First-principles data

Mg6S5Se (P-3m1, #164) was studied in r²SCAN, where its softest optical mode frequency at q = 0 (negative if unstable) equals 70.14 1/cm.

Within PET-MAD-S 1.6+D3(BJ) (machine-learned potential), BiCdF8Sb (Cm, #8) is found to have a formation energy of -2.52 eV atom⁻¹.